In3GaP3Sb [Amm2]
functional: LDA
remark: doubtful: it includes the strain energy of another functional's geometry
formation enthalpy: -0.19 eV per atom

Cs2GeF2BrCl3 [Fmm2]
functional: HSE06
formation enthalpy: -1.90 eV per atom

CrCo5 [C2/m]
functional: r2SCAN
remark: doubtful
formation enthalpy: 0.17 eV per atom

SrCaCd2P3 [Cm]
functional: PBEsol
formation enthalpy: -0.72 eV per atom

Li9SbAs2 [Immm]
functional: r2SCAN
formation enthalpy: -0.77 eV per atom

CuInSn [R-3m]
functional: vdW-DF-cx
remark: doubtful: it includes the strain energy of another functional's geometry
formation enthalpy: 0.04 eV per atom

Cd4ZnHgTe6 [P1]
functional: r2SCAN
formation enthalpy: -0.50 eV per atom

Zr2NbCN2 [P-3m1]
functional: r²SCAN+SOC
remark: doubtful: it includes the strain energy of another functional's geometry
formation enthalpy: -1.40 eV per atom